DFT results

Formula  Case  Method  Remark  Lower limit of log10 of the uptake rate on Mo(110) over that on SiO2 (250 °C)  Lower limit of log10 of the uptake rate on Mo(110) over that on SiO2 (350 °C)  Upper limit of log10 of the uptake rate on Mo(110) over that on SiO2 (250 °C)  Upper limit of log10 of the uptake rate on Mo(110) over that on SiO2 (350 °C)
clean Mo(110) surface versus an a-SiO₂ surface with 4.1 OH groups per nm²  initial uptake of tricarbonyl(trimethylenemethane)ruthenium after the inhibitor aniline (100 Pa; a layer with a one-molecule gap in each cell wherever it stays), under 10 Pa of precursor  transition-state theory on optB88-vdW//r²SCAN+rVV10 (no better than guessing on published processes)  r2SCAN+rVV10 missed its lab check on sticking probabilities; first steps on ideal surfaces, not a film's selectivity; one patch of a glass that a learned potential made; the limits are for a further step that takes 1 s or no time; the reference surface relaxed to a lower form; the slab has a lower form; this approach missed its lab check on selectivity; uptake on Mo(110) may be too high  4.7  4.8  6.9  8.7